DFT results

formula, symmetry, system, theory, remark, result
tetragonal PbTiO3, -, under 8 GPa pressure, AM05, doubtful, m_h* (harmonic average over directions) 0.407 m_0
baddeleyite-type TaNO, -, "ε_[100] = +3%, uniaxial", SevenNet-l3i5 (machine-learned potential), -, E_strain 7.584 meV/atom; tension-positive uniaxial stress 7.418 GPa
Ta, Im-3m, -, SCAN, -, DOS within ~0.2 eV of E_F 1.281 states/eV per atom; mean Fermi velocity ⟨v_F⟩ 6.339 10⁵ m/s
Bi2Sb2Se3Te3, Cm, at 1.5 GPa, HSE06@PBE, -, calculated min. direct gap 0.398 eV